Calculated properties

crystal, symmetry, method, result, lab value
K₂CoSe₂, Ibam, r2SCAN+rVV10, crystallographic density Dx 3.48 g cm⁻³; ΔE vs. competing phases -56 meV atom⁻¹; cohesive energy 3.44 eV atom⁻¹, -
LuPt5P, P4/mmm, DFT-r2SCAN, crystallographic density Dx 17.48 g cm⁻³; ΔE vs. competing phases -63 meV atom⁻¹; cohesive energy 6.07 eV atom⁻¹; electronic density of states at the Fermi level N(EF) 0.19 per eV per atom, -
CsTiBr₄, Cmcm, r2SCAN+rVV10, crystallographic density Dx 4.06 g cm⁻³; ΔE vs. competing phases 106 meV atom⁻¹; cohesive energy 3.54 eV atom⁻¹, -
CsCuF4, I4/mcm, DFT-PBE, crystallographic density Dx 3.49 g cm⁻³; ΔE vs. competing phases -30 meV atom⁻¹; cohesive energy 3.43 eV atom⁻¹, -
LiF, Pm-3m, DFT-r2SCAN, crystallographic density Dx 2.70 g cm⁻³; ΔE vs. competing phases 311 meV atom⁻¹; cohesive energy 4.09 eV atom⁻¹, "LiF (Fm-3m): cohesive energy = 204 kcal/mol (six-coordinate structure); LiF (NaCl type, Fm-3m): density = 2.64 g/cm³"
Ba₂Pd₄GaSn, Pmm2, r2SCAN+rVV10, crystallographic density Dx 7.59 g cm⁻³; cohesive energy 4.32 eV atom⁻¹; electronic density of states at the Fermi level N(EF) 0.372 per eV per atom, -
LiMnVO₅, R3, r2SCAN+U, crystallographic density Dx 3.40 g cm⁻³, -
Li₂NiO₃, C2/m, r2SCAN+U, crystallographic density Dx 4.24 g cm⁻³; ΔE vs. competing phases -43 meV atom⁻¹, -